## BaPbSn2O6 in Pmm2
SevenNet-l3i5 (machine-learned potential) results
V/N: 14.5 Å3/atom